compound  system  theory  substitution energy [eV]
CsCl-type ruthenium monosilicide  Mn substitutional on Ru (MnRu), 1 in every 16 substituted  r²SCAN+rVV10  0.7